Relaxed structures from a DFT study of the Ga vacancy at the perfect basal screw dislocation in GaN (P63mc)

They can include metastable forms and reference structures, such as a clean host or a free molecule. Learned potentials proposed many of the starting structures, and made any amorphous part.

The defect in the dipole's cell (Ga287N288, charge -3), relaxed in r2SCAN:
575
Lattice="16.6421 -15.5336 1.5917 16.5744 15.5336 -1.592 0 0 12.7345" pbc="T T T"
N 23.249 7.46 -0.692
Ga 10.362 8.079 -0.616
N 12.202 7.444 -0.468
Ga 21.432 8.082 -0.526
N 21.426 10.049 -0.503
Ga 12.201 10.675 -0.482
N 21.423 4.866 -0.409
Ga 12.218 5.496 -0.411
N 17.729 7.461 -0.41
Ga 15.894 8.092 -0.398
N 15.891 10.043 -0.401
Ga 17.732 10.679 -0.4
N 15.897 4.867 -0.309
Ga 17.743 5.506 -0.323
N 17.727 12.632 -0.328
Ga 15.885 13.27 -0.303
N 12.201 2.259 -0.176
Ga 21.376 2.9 -0.194
N 17.716 2.278 -0.124
Ga 15.896 2.915 -0.138
N 15.93 -0.316 0.149
Ga 17.77 0.333 0.132
Ga 29.704 2.911 0.141
Ga 12.243 0.312 0.186
N 3.86 2.27 0.203
N 17.776 -2.903 0.339
Ga 15.941 -2.265 0.306
N 21.395 -0.381 0.264
N 26.004 2.251 0.282
N 12.251 -2.917 0.389
N 10.431 -0.33 0.378
Ga 23.208 0.311 0.408
Ga 10.414 -2.279 0.526
Ga 21.45 -2.292 0.454
N 10.412 -5.493 0.642
Ga 7.61 2.896 0.562
N 7.613 4.844 0.615
Ga 26.041 5.473 0.559
Ga 23.311 -4.847 0.68
N 23.296 -2.907 0.677
Ga 6.702 -4.872 0.92
Ga 24.214 2.901 0.857
N 24.219 4.846 0.931
Ga 24.195 8.069 0.857
N 27.009 -5.511 0.955
N 6.689 -2.902 0.956
Ga 9.442 5.485 0.97
N 9.428 7.434 0.962
Ga 27.003 -2.255 1.074
N 20.489 7.461 1.083
Ga 13.129 8.089 1.13
N 13.13 10.035 1.115
Ga 20.502 10.672 1.105
N 28.846 -2.916 1.205
Ga 4.853 -2.282 1.167
N 27.02 -0.32 1.229
N 9.391 2.241 1.248
N 13.142 4.857 1.204
Ga 20.509 5.5 1.175
N 14.967 7.454 1.195
Ga 18.659 8.09 1.175
N 18.657 10.046 1.183
Ga 14.966 10.68 1.192
Ga 6.645 0.339 1.311
N 18.652 4.877 1.278
Ga 14.98 5.503 1.269
N 14.966 12.628 1.274
Ga 18.654 13.265 1.27
N 4.838 -0.325 1.383
N 32.532 -0.315 1.445
Ga 28.825 0.326 1.403
N 20.405 2.264 1.449
Ga 13.135 2.909 1.405
Ga 1.141 0.329 1.472
N 14.963 2.272 1.472
Ga 18.623 2.922 1.465
N 14.992 -13.257 1.702
Ga 18.677 -12.614 1.741
Ga 15.007 0.323 1.723
N 28.808 2.269 1.741
N 13.177 -0.323 1.793
N 18.664 -0.321 1.764
Ga 20.5 0.337 1.793
Ga 4.795 2.921 1.834
N 18.702 -10.663 1.903
Ga 15.005 -10.034 1.898
N 15.015 -2.907 1.914
Ga 18.696 -2.263 1.93
Ga 26.961 2.907 1.875
N 13.178 -10.671 1.952
Ga 20.535 -10.022 1.998
N 15.015 -8.079 1.983
Ga 13.167 -7.454 2.039
Ga 18.697 -7.438 2.01
N 18.699 -5.493 2.009
Ga 15.015 -4.858 1.992
Ga 13.177 -2.274 1.955
Ga 9.447 0.309 1.961
N 6.589 2.234 2.023
N 20.537 -8.077 2.104
N 13.179 -5.498 2.065
Ga 20.542 -4.857 2.094
N 20.524 -2.919 2.054
N 24.275 -0.336 2.128
N 26.994 4.859 2.128
N 9.466 -8.09 2.203
Ga 9.472 -4.866 2.243
N 9.465 -2.907 2.16
Ga 6.664 5.486 2.196
Ga 24.234 -7.448 2.316
N 24.24 -5.501 2.296
Ga 24.241 -2.255 2.289
N 7.637 -5.493 2.498
Ga 26.078 -4.855 2.533
Ga 7.639 -2.269 2.536
Ga 23.278 5.458 2.54
N 23.267 7.435 2.475
N 26.072 -2.918 2.629
N 10.385 4.844 2.602
Ga 10.361 8.083 2.568
N 12.201 7.446 2.714
Ga 21.435 8.077 2.654
N 21.433 10.041 2.68
Ga 12.2 10.676 2.702
N 3.917 -2.903 2.759
Ga 29.764 -2.263 2.821
N 7.687 -0.32 2.752
Ga 26.03 0.339 2.828
N 23.179 2.22 2.83
Ga 10.376 2.901 2.837
N 21.426 4.871 2.769
Ga 12.217 5.498 2.771
N 17.727 7.462 2.775
Ga 15.892 8.093 2.786
N 15.892 10.044 2.781
Ga 17.733 10.679 2.782
N 15.895 4.868 2.876
Ga 17.74 5.509 2.863
N 17.73 12.631 2.854
Ga 15.888 13.269 2.879
N 2.077 -0.317 3.036
N 29.777 -0.318 2.979
Ga 3.901 0.334 3.023
N 12.2 2.259 3.006
Ga 21.41 2.904 2.965
Ga 31.596 0.327 3.054
N 17.698 2.278 3.081
Ga 15.883 2.917 3.056
N 17.756 -13.258 3.308
Ga 15.916 -12.617 3.303
N 15.922 -0.317 3.338
Ga 17.758 0.334 3.329
Ga 29.737 2.916 3.333
N 21.432 -0.325 3.44
Ga 12.244 0.313 3.37
N 3.863 2.27 3.384
N 15.942 -10.666 3.477
Ga 17.772 -10.024 3.499
N 17.771 -2.902 3.532
Ga 15.936 -2.264 3.493
N 26.013 2.263 3.482
N 21.466 -10.663 3.59
Ga 12.243 -10.037 3.564
N 12.245 -8.079 3.64
N 17.776 -8.075 3.594
Ga 15.934 -7.441 3.575
N 15.94 -5.49 3.586
Ga 17.779 -4.848 3.593
N 12.25 -2.917 3.572
Ga 21.465 -2.259 3.641
N 10.431 -0.327 3.562
Ga 23.246 0.377 3.571
Ga 21.468 -7.439 3.713
N 21.473 -5.494 3.703
Ga 12.247 -4.87 3.661
Ga 10.415 -2.275 3.711
Ga 7.609 2.896 3.746
Ga 10.396 -7.459 3.78
N 10.41 -5.497 3.821
N 7.612 4.845 3.798
Ga 26.052 5.488 3.767
N 23.303 -8.099 3.885
Ga 23.312 -4.838 3.87
N 23.298 -2.896 3.872
Ga 24.2 8.07 4.043
N 27.008 -5.506 4.138
Ga 6.701 -4.859 4.107
N 6.688 -2.896 4.14
N 24.23 4.876 4.131
N 9.428 7.434 4.144
Ga 24.209 2.916 4.238
Ga 9.442 5.485 4.154
Ga 27.004 -2.255 4.26
N 20.494 7.464 4.263
Ga 13.128 8.089 4.313
N 13.132 10.034 4.297
Ga 20.503 10.671 4.288
N 28.846 -2.916 4.388
Ga 4.851 -2.279 4.35
N 27.022 -0.32 4.406
N 9.39 2.243 4.431
N 13.14 4.858 4.387
Ga 20.509 5.505 4.364
N 14.966 7.455 4.378
Ga 18.661 8.092 4.357
N 18.658 10.048 4.366
Ga 14.967 10.679 4.375
Ga 6.644 0.341 4.495
N 18.658 4.878 4.46
Ga 14.977 5.505 4.453
N 14.971 12.626 4.456
Ga 18.653 13.265 4.454
N 4.837 -0.323 4.567
N 32.539 -0.316 4.624
Ga 28.831 0.325 4.587
N 20.459 2.282 4.612
Ga 13.129 2.911 4.591
Ga 18.651 2.922 4.642
Ga 1.147 0.328 4.653
N 14.953 2.272 4.66
N 15.008 -13.259 4.882
Ga 18.682 -12.612 4.919
N 18.686 -0.309 4.946
Ga 15.004 0.324 4.912
N 28.834 2.271 4.916
N 13.175 -0.323 4.979
Ga 20.526 0.354 4.991
Ga 4.793 2.921 5.018
N 13.187 -10.666 5.132
N 18.703 -10.662 5.084
Ga 15.014 -10.028 5.082
N 15.014 -2.905 5.101
Ga 13.176 -2.274 5.139
Ga 18.704 -2.253 5.116
Ga 9.446 0.312 5.145
Ga 26.992 2.912 5.07
Ga 20.537 -10.021 5.18
N 15.016 -8.075 5.166
Ga 13.17 -7.446 5.224
Ga 18.701 -7.432 5.193
N 13.179 -5.493 5.248
N 18.705 -5.485 5.193
Ga 15.016 -4.855 5.177
N 20.536 -2.895 5.238
N 6.588 2.235 5.207
N 20.538 -8.076 5.287
Ga 20.548 -4.839 5.28
N 9.465 -2.907 5.342
N 24.255 -0.276 5.336
N 27.011 4.866 5.313
N 9.471 -8.08 5.389
Ga 9.473 -4.865 5.425
Ga 6.663 5.486 5.38
Ga 24.234 -7.447 5.5
N 24.241 -5.502 5.479
Ga 24.236 -2.207 5.484
N 7.635 -5.494 5.676
Ga 26.073 -4.847 5.716
Ga 7.64 -2.265 5.721
Ga 23.284 5.481 5.75
N 23.268 7.453 5.654
Ga 10.361 8.082 5.749
N 26.065 -2.909 5.81
N 10.385 4.844 5.786
Ga 21.433 8.081 5.843
N 3.917 -2.904 5.941
N 7.687 -0.318 5.935
N 23.245 2.318 5.94
N 12.202 7.446 5.898
N 21.432 10.045 5.864
Ga 12.204 10.673 5.885
Ga 29.77 -2.264 6.004
Ga 26.037 0.345 6.018
Ga 10.374 2.902 6.023
N 21.429 4.895 5.954
Ga 12.216 5.498 5.956
Ga 17.739 5.511 6.045
N 17.726 7.465 5.955
Ga 15.892 8.094 5.969
N 15.891 10.044 5.965
Ga 17.732 10.68 5.966
N 17.728 12.633 6.038
N 15.895 4.869 6.057
Ga 15.886 13.27 6.065
N 2.075 -0.317 6.222
N 29.794 -0.322 6.153
Ga 3.899 0.335 6.208
Ga 31.608 0.327 6.234
N 12.198 2.26 6.192
N 17.706 2.282 6.25
Ga 15.889 2.918 6.233
Ga 21.439 2.931 6.152
N 17.769 -13.259 6.488
Ga 15.936 -12.614 6.483
N 15.933 -0.313 6.521
Ga 17.774 0.34 6.515
Ga 29.776 2.923 6.505
N 21.46 -0.293 6.628
Ga 12.242 0.314 6.555
N 3.861 2.271 6.569
N 26.042 2.263 6.636
N 15.949 -10.663 6.657
Ga 17.778 -10.021 6.682
N 17.777 -2.895 6.716
Ga 15.942 -2.261 6.677
N 10.43 -0.327 6.745
N 21.465 -10.663 6.773
Ga 12.255 -10.028 6.751
N 12.25 -8.071 6.822
N 17.78 -8.072 6.776
Ga 15.939 -7.436 6.758
N 15.944 -5.486 6.769
Ga 12.249 -4.866 6.846
Ga 17.784 -4.842 6.777
N 12.25 -2.915 6.756
Ga 21.482 -2.23 6.829
Ga 21.468 -7.436 6.896
N 21.474 -5.49 6.885
Ga 10.415 -2.274 6.894
Ga 23.262 0.471 6.859
Ga 7.608 2.896 6.93
Ga 10.401 -7.451 6.97
N 10.411 -5.491 7.003
N 7.612 4.844 6.981
Ga 26.061 5.494 6.962
N 23.302 -8.099 7.067
Ga 23.314 -4.833 7.05
N 23.304 -2.894 7.053
Ga 24.203 8.087 7.226
N 27.01 -5.508 7.317
Ga 6.701 -4.856 7.291
N 6.688 -2.894 7.321
N 24.242 4.89 7.317
Ga 9.442 5.485 7.337
N 9.43 7.433 7.327
Ga 27.014 -2.26 7.44
N 20.486 7.468 7.446
Ga 4.851 -2.278 7.533
Ga 24.259 2.93 7.485
Ga 13.129 8.087 7.497
Ga 18.657 8.093 7.54
N 13.131 10.031 7.482
N 18.655 10.049 7.549
Ga 20.5 10.675 7.472
N 28.857 -2.923 7.57
N 27.062 -0.338 7.563
N 9.389 2.242 7.616
N 13.141 4.857 7.571
N 18.651 4.887 7.641
Ga 14.98 5.504 7.637
Ga 20.506 5.507 7.553
N 14.968 7.454 7.562
Ga 14.966 10.68 7.559
N 14.968 12.627 7.642
Ga 18.652 13.266 7.638
Ga 6.644 0.341 7.68
N 4.836 -0.323 7.751
N 32.533 -0.315 7.815
Ga 1.142 0.328 7.841
Ga 28.853 0.33 7.761
N 14.96 2.273 7.841
N 20.442 2.306 7.768
Ga 13.133 2.91 7.774
Ga 18.65 2.932 7.816
N 15.037 -13.259 8.056
Ga 18.679 -12.613 8.108
N 18.706 -0.301 8.13
Ga 15.007 0.325 8.093
N 28.899 2.269 8.066
N 13.177 -0.322 8.161
Ga 20.56 0.385 8.183
Ga 4.792 2.92 8.203
Ga 27.052 2.897 8.22
N 13.201 -10.659 8.311
N 18.702 -10.663 8.269
Ga 15.023 -10.024 8.265
N 15.022 -8.072 8.348
N 15.015 -2.904 8.282
Ga 13.177 -2.272 8.323
Ga 18.716 -2.244 8.298
Ga 9.445 0.309 8.33
Ga 20.536 -10.023 8.364
Ga 13.176 -7.444 8.409
Ga 18.702 -7.431 8.377
N 13.181 -5.491 8.431
N 18.709 -5.483 8.376
Ga 15.018 -4.854 8.36
N 20.546 -2.888 8.417
N 6.587 2.234 8.391
N 20.538 -8.078 8.468
Ga 20.551 -4.832 8.46
N 9.466 -2.902 8.525
N 24.345 -0.337 8.508
N 27.026 4.864 8.49
N 9.474 -8.071 8.57
Ga 9.476 -4.859 8.61
Ga 6.663 5.484 8.563
Ga 24.235 -7.449 8.682
N 24.244 -5.505 8.659
Ga 24.26 -2.23 8.667
N 23.126 2.084 8.831
N 23.25 7.49 8.813
N 7.64 -5.479 8.856
Ga 26.081 -4.857 8.899
Ga 7.639 -2.269 8.907
Ga 23.289 5.495 8.941
Ga 10.362 8.078 8.935
N 26.088 -2.928 8.996
N 10.385 4.843 8.969
Ga 21.429 8.092 9.021
N 21.424 10.056 9.048
N 3.916 -2.9 9.124
N 7.686 -0.319 9.12
N 21.428 4.886 9.132
Ga 12.218 5.496 9.14
N 12.203 7.444 9.083
N 17.727 7.465 9.141
N 15.89 10.044 9.15
Ga 12.203 10.67 9.069
Ga 29.764 -2.263 9.191
Ga 26.102 0.342 9.177
Ga 10.376 2.9 9.206
N 15.897 4.869 9.242
Ga 17.741 5.511 9.23
Ga 15.892 8.093 9.154
Ga 17.732 10.679 9.151
N 17.727 12.632 9.223
Ga 15.885 13.27 9.249
Ga 21.503 2.923 9.304
N 2.074 -0.316 9.407
N 29.777 -0.321 9.351
Ga 3.898 0.333 9.393
Ga 31.593 0.327 9.426
N 12.199 2.259 9.375
N 17.711 2.282 9.43
Ga 15.894 2.918 9.417
N 17.763 -13.259 9.678
Ga 15.924 -12.618 9.68
N 15.933 -0.313 9.701
Ga 12.243 0.313 9.738
Ga 17.774 0.338 9.688
N 26.161 2.179 9.685
Ga 29.728 2.905 9.716
N 15.946 -10.666 9.846
N 21.511 -0.289 9.813
N 3.86 2.27 9.754
Ga 12.257 -10.031 9.935
Ga 17.776 -10.024 9.867
Ga 15.937 -7.439 9.944
N 12.252 -2.914 9.94
N 17.776 -2.898 9.891
Ga 15.942 -2.262 9.858
N 10.43 -0.328 9.93
N 21.464 -10.664 9.957
N 12.258 -8.071 10.003
N 17.779 -8.075 9.958
N 15.943 -5.488 9.953
Ga 12.25 -4.866 10.031
Ga 17.782 -4.844 9.957
Ga 21.498 -2.222 10.007
Ga 23.369 0.537 9.952
Ga 21.468 -7.443 10.076
N 21.475 -5.5 10.061
Ga 10.415 -2.278 10.08
Ga 7.608 2.895 10.114
Ga 26.006 5.465 10.127
Ga 10.407 -7.45 10.154
N 10.414 -5.486 10.184
Ga 23.314 -4.845 10.231
N 23.309 -2.912 10.231
N 7.612 4.843 10.166
N 23.303 -8.102 10.25
Ga 24.202 8.021 10.411
N 27.01 -5.513 10.506
Ga 6.702 -4.87 10.481
N 6.688 -2.9 10.507
N 24.22 5.036 10.47
Ga 9.442 5.483 10.521
N 9.429 7.431 10.512
Ga 27.01 -2.269 10.632
N 20.493 7.461 10.63
Ga 4.853 -2.281 10.718
Ga 20.516 5.494 10.73
N 14.967 7.454 10.746
Ga 13.129 8.087 10.682
Ga 18.663 8.09 10.725
N 13.131 10.032 10.668
N 18.655 10.047 10.734
Ga 14.966 10.68 10.743
Ga 20.499 10.676 10.657
N 28.854 -2.926 10.758
N 27.036 -0.353 10.798
N 9.39 2.241 10.799
N 13.142 4.856 10.755
N 18.657 4.878 10.825
Ga 14.98 5.503 10.82
N 14.966 12.627 10.826
Ga 18.652 13.266 10.822
N 4.837 -0.325 10.935
Ga 6.644 0.339 10.863
N 20.471 2.281 10.942
N 32.531 -0.316 11
Ga 1.139 0.328 11.025
Ga 28.816 0.34 10.958
N 14.961 2.272 11.022
Ga 13.134 2.909 10.957
Ga 18.667 2.922 10.989
N 15.01 -13.26 11.256
Ga 18.677 -12.614 11.293
N 13.178 -0.323 11.344
N 18.696 -0.31 11.304
Ga 15.007 0.323 11.274
Ga 20.55 0.349 11.336
N 28.785 2.276 11.286
Ga 26.832 2.887 11.323
Ga 4.793 2.92 11.386
N 13.19 -10.672 11.504
N 18.701 -10.664 11.454
Ga 15.012 -10.033 11.453
Ga 20.535 -10.024 11.548
N 15.018 -8.078 11.534
Ga 15.015 -4.857 11.544
N 15.015 -2.907 11.464
Ga 13.178 -2.273 11.506
Ga 18.712 -2.255 11.475
Ga 9.446 0.309 11.513
Ga 13.17 -7.452 11.597
Ga 18.699 -7.438 11.56
N 13.179 -5.496 11.618
N 18.702 -5.492 11.557
Ga 20.546 -4.852 11.632
N 20.536 -2.915 11.578
N 6.588 2.233 11.575
N 9.494 -8.063 11.747
N 20.538 -8.079 11.652
N 9.464 -2.912 11.71
N 24.288 -0.321 11.685
N 26.987 4.836 11.672
Ga 6.663 5.484 11.748
N 24.241 -5.51 11.844
Ga 9.468 -4.877 11.795
Ga 24.246 -2.241 11.83
Ga 24.235 -7.454 11.866
N 7.635 -5.509 12.046
Ga 23.292 5.444 12.042
Ga 26.076 -4.86 12.085
Ga 7.64 -2.272 12.089
N 26.07 -2.928 12.185
N 10.386 4.843 12.154
N 3.915 -2.9 12.31
N 7.687 -0.321 12.303
Ga 29.763 -2.261 12.371
Ga 26.023 0.333 12.371
Ga 10.377 2.9 12.389
N 29.775 -0.318 12.533
N 23.019 2.069 12.497
N 2.074 -0.316 12.59
Ga 3.898 0.332 12.576
Ga 31.59 0.329 12.607
N 17.758 -13.259 12.863
Ga 15.917 -12.619 12.864
N 15.943 -10.667 13.032
N 21.465 -10.664 13.142
Ga 12.226 -10.056 13.112
Ga 17.772 -10.026 13.052
N 17.777 -8.077 13.144
Ga 15.934 -7.443 13.127
N 15.941 -5.492 13.137
Ga 17.781 -4.85 13.14
N 12.247 -8.089 13.192
N 21.469 -5.497 13.248
Ga 12.247 -4.869 13.214
Ga 10.399 -7.458 13.329
Ga 21.467 -7.442 13.261
N 23.302 -8.1 13.436
